{"formula": "B11 TiAu", "case": "gold-site rhodium, sublattice concentration 1/16", "xc": "TM", "remark": "doubtful: it includes the strain energy of another functional's geometry", "substitutional energy [eV]": -0.07}
{"formula": "(10-10) hexagonal Au3Cu3Ga surface", "sg": "#176", "case": "12.5 Å thick film", "xc": "r2SCAN meta-GGA", "E_vac − EF [eV]": 4.75}
{"formula": "Mn2CoAl", "sg": "F-43m", "case": "V substituting for Mn (next to 4 Co and 4 Mn), 1 in 16", "xc": "HSE06 hybrid DFT", "remark": "doubtful", "computed energy gap between occupied and unoccupied states [eV]": 0.000, "cell spin magnetic moment [Bohr magnetons]": 62, "highest spin moment of any atom [Bohr magnetons]": 3.841}
{"formula": "monoclinic Y6AuAg5", "sg": "#10", "case": "yttrium-site lanthanum (14-fold site), sublattice concentration 1/12", "xc": "DFT (PBEsol)", "substitutional energy [eV]": 0.34}
{"formula": "monoclinic Hf4Se7S", "sg": "#6", "xc": "r2SCAN+D3(BJ)", "harmonic average of the effective mass of holes over crystal directions [m0]": 0.288, "Hill shear modulus [GPa]": 20.82, "isotropic Young's modulus in the Voigt–Reuss–Hill (VRH) scheme [GPa]": 51.95, "formation energy referenced to the R-3m phases of HfS2 and HfSe2 [meV/atom]": 1.439, "Poisson's ratio from the Hill-averaged bulk and shear moduli": 0.247}
{"formula": "(0 0 1) orthorhombic perovskite SmRhO3 surface", "case": "8.0 Å thick film", "xc": "DFT (PBEsol)", "highest spin moment of any atom [Bohr magnetons]": 5.060}
{"formula": "(0 1 0) monoclinic Ga2Al2AsSb3 surface", "sg": "#8", "case": "4.3 Å thick film", "xc": "HSE06 hybrid DFT", "computed minimum direct band gap [eV]": 2.097}
{"formula": "(0 0 1) monoclinic SnGe surface", "sg": "#4", "case": "hydrogen-terminated film, 15.1 Å thick", "xc": "HSE06 hybrid DFT", "computed bandgap energy [eV]": 1.00}
{"formula": "triclinic Ga3Al2PAs4", "sg": "#1", "case": "neutral arsenic-site vacancy (site 1 of 4), supercell of 30 atoms", "xc": "HSE06 hybrid DFT", "remark": "doubtful: a hybrid seldom loses a moment, so this one has probably kept a false state from its start", "computed widest band gap in the vicinity of the Fermi level [eV]": 0.814, "computed energy gap between occupied and unoccupied states [eV]": 0.000, "cell spin magnetic moment [Bohr magnetons]": 0.000, "highest spin moment of any atom [Bohr magnetons]": 0.000}
{"formula": "cubic BAs", "sg": "#216", "xc": "LAK", "strong-absorption onset (α = 10 μm⁻¹) [eV]": 3.679, "power reflection coefficient at 589 nm [%]": 26.43, "589 nm refractive index": 3.116, "absorption index k at 589 nm": 0.000, "193 nm refractive index": 3.010, "absorption index k at 193 nm": 4.379, "experiment": "refractive index 3.04 (zincblende, at 908 nm)"}
{"formula": "triclinic Sr2B2S5", "sg": "#1", "case": "strontium-site silver (8-fold site), sublattice concentration 1/8", "xc": "HSE06 hybrid DFT", "substitutional energy [eV]": 5.60}
{"formula": "(11-20) trigonal InAuCuBi surface", "sg": "#156", "case": "8.7 Å thick film", "xc": "rev-vdW-DF2", "density of electronic states g(E) within roughly 0.2 eV on either side of the Fermi level [states/eV per atom]": 0.546}
{"formula": "triclinic Hf3ZrS3Se5", "sg": "#1", "case": "selenium-site bromine (site 1 of 5), sublattice concentration 1/10", "xc": "B3LYP", "computed widest band gap in the vicinity of the Fermi level [eV]": 0.972, "computed energy gap between occupied and unoccupied states [eV]": 0.000}
{"formula": "In7Te10", "sg": "R32", "case": "Pb substituting for In (site 1 of 3), 1 in 14", "xc": "HSE06 hybrid DFT", "computed energy gap between occupied and unoccupied states [eV]": 0.395, "cell spin magnetic moment [Bohr magnetons]": 1, "highest spin moment of any atom [Bohr magnetons]": 0.112}
{"formula": "PtAg8", "sg": "I4/mmm", "xc": "DFT-LDA", "density of electronic states g(E) within roughly 0.4 eV on either side of the Fermi level [states/eV per atom]": 0.263}
{"formula": "(0001) rhombohedral Ta2NbCo9 surface", "sg": "#166", "case": "6.2 Å thick film", "xc": "DFT (PBEsol)", "magnetization M [μB per atom]": 0.57}